First-principles data

| formula | symmetry | method | result |
|---|---|---|---|
| ThAu2K2Se4 | C2/m | r2SCAN+rVV10 | potassium 3p occupation number per atom 6.0; potassium 3p band centre (filled states only, valence band top at zero) -14.30 eV; gold 5d occupation number per atom 9.7; gold 5d band centre (filled states only, valence band top at zero) -3.94 eV; thorium 6d occupation number per atom 2.4; thorium 5f occupation number per atom 0.7 |
| C5H7BClNO2 | Pc | r2SCAN+rVV10 | oxygen 2p occupation number per atom 4.9; oxygen 2p band centre (filled states only, valence band top at zero) -3.38 eV; nitrogen 2p occupation number per atom 3.5; nitrogen 2p band centre (filled states only, valence band top at zero) -6.30 eV; chlorine 3p occupation number per atom 5.6; chlorine 3p band centre (filled states only, valence band top at zero) -0.21 eV |